Simulation summary

1. trigonal MnSeS (P$\bar{3}$m1, no. 164), 2 + 2 superlattice: rev-vdW-DF2 net magnetization 0.9 μB per atom
2. monoclinic MoWPt$_4$Co$_2$ (C2/m, no. 12), 2 + 2 superlattice: SOGGA11 net magnetization 0.1 μB per atom
3. CsKRuI6 (F-43m), 1 + 1 superlattice: r2SCAN-L net magnetization 0.2 μB per atom